{"compound": "Zn-for-Ta substitution in amorphous Ta₄₀W₃₅Si₂₅", "system": "mean over sites", "method": "r2SCAN meta-GGA", "remark": "a learned potential made the glass", "Bader partial charge of zinc [e]": -0.01, "V_B(Zn) [Å^3]": 12.8, "magnetic moment on Zn [Bohr magnetons]": 0, "distance from Zn to its nearest neighbor [angstrom]": 2.49}